Simulation summary

ωB97X-D3(BJ) gives the protonolysis reaction Ni(NH2)Cl(g) + NH3(g) → Ni(NH2)2(g) + HCl(g) a Ni-N distance (new bond in the first product) of 1.79 Å, a Ni-N Mayer bond order (new bond in the first product) of 1.01, a Hirshfeld charge on the Ni in the first product of 0.41 e, a H-Cl distance (new bond in the second product) of 1.28 Å and a H-Cl Mayer bond order (new bond in the second product) of 0.99.